DFT results

compound  symmetry  case  functional  remark  result  measured
Zr2Ag3  P4/nmm, #129  (0 0 1) slab  r2SCAN meta-GGA  -  work function 4.39 eV  -
Y3Ge2  P4/mbm  -  r2SCAN meta-GGA  -  resistivity at 300 K of a square wire 8 nm wide in r2SCAN, with any correction for spin-orbit coupling 121.6 μΩ cm; Drude lifetime of the electrons at 300 K in r2SCAN, with any correction for spin-orbit coupling 4.8 fs; phonon-limited resistivity at 77 K by Ziman's formula in r2SCAN, with any correction for spin-orbit coupling 24.47 μΩ cm; plasma energy in r2SCAN, with any correction for spin-orbit coupling 2.78 eV; rise of the phonon-limited resistivity with temperature at 300 K in r2SCAN, with any correction for spin-orbit coupling 0.350 % per K; ratio of the highest to the lowest resistivity by direction 2.70  -
ZrNb5C5  C2/m, #12  -  r2SCAN meta-GGA  -  mean ε2 of the transitions between bands from 800 to 2500 nm 33.2; mean absorption of a small sphere in water from 700 to 1350 nm 5.2 μm² per μm³; mean absorption of a small sphere in water from 400 to 700 nm 13.4 μm² per μm³  -
Ti8C4N3  C2/m, #12  gap: HSE06, wavelength: 365, period: 100, width: 30, height: 150  PBEsol, with independent particles  -  film's refractive index n at 365 nm 3.04; film's extinction coefficient k at 365 nm 2.29  -
orthorhombic PrGaO3  -  -  DD-r2SCANH  4f levels left out  theoretical band gap 6.52 eV  -
MgFeVMo3O14  P1, #1  -  r2SCAN+U  -  magnetic moment 0.00 μB per atom  -
Cu2GeSeS2  Cc  -  r2SCAN+rVV10 with independent particles and HSE06's gap, at long wavelengths  -  long-wave birefringence by independent particles 0.125; long-wave refractive index by independent particles 3.18  -
chalcopyrite LiInSe2  -  -  r2SCAN+rVV10  -  bulk modulus 36 GPa  -
As4S3  Pnma, #62  -  HSE06+D3  -  theoretical least direct gap 2.52 eV; density 3.86 g/cm³; energy above competing phases 39 meV/atom  density 3.6 g/cm³ (dimorphite II)
lonsdaleite Si  -  (20-21) slab  r2SCAN meta-GGA  -  surface energy 1.43 J/m²  Si (Fd-3m): surface energy 1.24 J/m²
half-Heusler TaFeSb  F-43m, #216  -  r2SCAN's bands fitted to HSE06's (with spin-orbit coupling)  -  band gap of the bands used, in HSE06 with spin-orbit coupling 1.57 eV  -
TiTeS  P3m1  -  r2SCAN+D4, for the best-conducting or the mean polarisation  -  photon energy at which transitions between bands give an ε2 of 1 for the best-conducting or the mean polarisation 0.43 eV  -